Calculated properties

Within r2SCAN molecular dynamics, the recoil ejection of Al from the surface of fluorinated Al2O3(0001) (α phase) with bridging F at 15.3 per nm² (kick along the outward normal to the Al atom, which has 6 Al-O bonds to the surface and lies 2.89 Å below the highest atom, 1.37 nm² cell at 0 K, one trajectory after a recoil of 16.96 eV) is found to have a potential energy gained by the system at time 50.58 fs of 11.73 eV, a potential energy gained by the system at time 80.56 fs of 12.22 eV, a potential energy gained by the system at time 107.56 fs of 13.21 eV, a potential energy gained by the system at time 128.56 fs of 12.19 eV and a potential energy gained by the system at time 143.55 fs of 13.34 eV.

One impact of a neutral 35 eV Ar atom on Cl-terminated Si0.5Ge0.5(100)-(2×1) (one Cl per dimer atom) (incident along the normal, aimed at a point 0.1 Å from the middle of the widest gap between the top atoms, on a line that passes 1.85 Å from Ge 1.2 Å below the top and 0.23 Å from Ge 2.5 Å below the top, slab at 0 K, at the moment of the greatest force on the projectile) was studied in r2SCAN molecular dynamics (remark: one trajectory, not a mean), where its force on the bombarding species equals 63.3 eV/Å, its nearest-neighbour projectile–Ge separation d_NN equals 1.46 angstrom and its instantaneous projectile kinetic energy equals 5.03 eV.